First-principles data

DFT (PBE) run on ZrSnTe in P4/nmm, Pb substituting for Zr, 1 in 8 finished: density of states within about 0.4 eV of the Fermi level = 0.272 states/eV per atom
DFT (PBEsol) run on hexagonal MoP (remark: doubtful: it includes the strain energy of another functional's geometry) finished: energy of formation = -0.76 eV per atom
SevenNet-l3i5 (machine-learned potential) run on tetragonal ordered Ge0.5Si0.5O2 in I4_1/amd, no. 141 finished: highest zone-centre vibration of the computed cell = 977.4 cm⁻¹
r²SCAN+rVV10 run on trigonal TiSnPtSe6 in P3m1, no. 156, substitutional As impurity at the Se site (As_Se) (site 1 of 6), 1 in 24 finished: density of states within about 0.4 eV of the Fermi level = 0.313 states/eV per atom
SevenNet-l3i5+D3(BJ) (machine-learned potential) run on pyrochlore Bi2Sn2O7 finished: volume = 13.9 Å³ per atom
SevenNet-0 (machine-learned potential) run on normal spinel MgIn2O4 finished: shear modulus (Hill average) = 49.52 GPa, Young's modulus (Hill average) = 131.5 GPa, elastic constant C11 = 177.5 GPa, elastic constant C12 = 102.2 GPa, elastic constant C44 = 59.51 GPa, Poisson's ratio (Hill average) = 0.328
PBE0@PBE run on AuAgI2 in R3m, (11-20) surface, 9.1 Å film (remark: doubtful: the cells may differ in a second way, such as a distortion that only some of them made, so their differences needn't come from the stated change) finished: electron affinity = 3.27 eV
DFT (r2SCAN) run on chalcopyrite LiGaTe2 in I-42d, no. 122 finished: highest zone-centre vibration of the computed cell = 310.7 cm⁻¹
DFT (PBE) run on CuAl in P4/mmm, (110) surface, 10.3 Å film finished: density of states within about 0.2 eV of the Fermi level = 0.374 states/eV per atom
vdW-DF-cx run on monoclinic CoCu in C2/m, no. 12, (100) face, 4.0 Å film finished: net moment = 0.83 μB per atom
SevenNet-0 (machine-learned potential) run on InAlS3 in R-3, (10-10) surface, 5.5 Å film finished: surface energy = 0.12 J/m²
DFT (PBE) run on Ge4SiC in P3m1, Al substituting for Ge (site 4 of 4), 1 in 16 finished: substitution energy = 0.38 eV
PW91 run on CdAlGaS4 in I-4 (remark: doubtful: it includes the strain energy of another functional's geometry) finished: energy of formation = -0.85 eV per atom
DFT (PBE) run on CsCl-type TiRu, (110) face, 10.9 Å film finished: density of states within about 0.2 eV of the Fermi level = 0.698 states/eV per atom
DFT (PBEsol) run on TiTaW2 in P-3m1 finished: density of states within about 0.4 eV of the Fermi level = 0.995 states/eV per atom
HSE06@PBE run on orthorhombic ordered In0.5Ga0.5P in Pmn2_1, no. 31, (100) face, 6.0 Å film finished: ionization potential = 5.72 eV
DFT (PBE) run on monoclinic Hf3ZrNb2C3N3 in Pm, no. 6 finished: density of states within about 0.4 eV of the Fermi level = 0.253 states/eV per atom, energy of mixing from Hf4Nb2C3N3 and Zr4Nb2C3N3 in the Pm structure = 0.761 meV/atom
PBE+D3(BJ) run on W3MoS4Te4 in Pm, neutral W vacancy (next to 2 Mo, 1 S and 5 Te), 24-atom cell (remark: doubtful) finished: density of states within about 0.4 eV of the Fermi level = 0.394 states/eV per atom
DFT (PBEsol) run on tetragonal TiWRu2 in P4/mmm, no. 123, (110) face, 8.4 Å film finished: surface energy = 2.72 J/m²
DFT (PBEsol) run on rhombohedral ordered Sc0.5In0.5N in R-3m, no. 166, (10-10) face, 3.8 Å film finished: surface energy = 1.77 J/m²
PET-OMat-S (machine-learned potential) run on orthorhombic ordered W0.5Mo0.5 in Cmme, no. 67, (010) face, 6.7 Å film finished: surface energy = 3.02 J/m²
HSE06@PBE run on trigonal KAlMo2O8 in P-3m1, no. 164 finished: calculated widest gap near the Fermi level = 5.670 eV, calculated gap between filled and empty levels = 5.670 eV
DFT (PBE) run on rhombohedral LiCrSSe in R3m, no. 160, neutral S-on-Se antisite (S_Se), 28-atom cell finished: net spin moment of the cell = 21 μB, largest spin moment on one atom = 2.778 μB
HSEsol run on monoclinic ordered Hf0.5Ti0.5S2 in P2/m, no. 10, 2D form, 1 layer finished: calculated smallest direct gap = 1.090 eV
DFT (r2SCAN) run on trigonal ordered Cd0.125Zn0.875S in P3m1, no. 156, substitutional Li impurity at the Cd site (Li_Cd), 1 in 4 finished: lattice constant a = 3.825 Å, lattice constant c = 25.30 Å, mean distance from the doped site to its 4 nearest neighbours = 2.360 Å, change in volume per atom = -1.027 %
DFT (PBE) run on SnSi2C3 in Imm2 finished: energy of formation = 0.12 eV per atom
DFT (PBEsol) run on orthorhombic YAlO3 in Imma, no. 74 finished: mean electron mass = 0.78 electron masses
DFT (PBEsol) run on monoclinic CoIr3Si4 in Pm, no. 6 finished: mean distance from Ir to its 6 nearest neighbours = 2.450 Å, mean distance from Co to its 6 nearest neighbours = 2.363 Å
DFT (PBE) run on BaSrHf2O6 in I-42m finished: volume = 14.4 Å³ per atom
DFT (PBEsol) run on HfIn in Pnma, (010) surface, 6.1 Å film finished: calculated band gap = 0.00 eV
DFT (PBEsol) run on orthorhombic CoRu2Si6 in Immm, no. 71 finished: energy of formation = -0.47 eV per atom
PBEsol+D3 run on ZnO in F-43m, (110) surface, 4.8 Å film finished: electron affinity = 3.87 eV [measured: ZnO (P63mc): electron affinity = 4.2 eV (approximate)]